Computed values

InAlN2 (Cm), Sb substituting for N (site 2 of 6), 1 in 16 by HSE06 => theoretical largest gap near E_F 0.297 eV, theoretical highest occupied to lowest unoccupied eigenvalue gap 0.297 eV; vs experiment: Al0.5In0.5N (alloy, wurtzite, P63mc): optical gap 2.56 eV (film, sputtered on sapphire, degenerate n-type 10^20-10^21 cm-3, Burstein-Moss shifted)
stannite-type Cu2CdGeTe4 by ωB97X (remark: doubtful) => theoretical largest gap near E_F 4.564 eV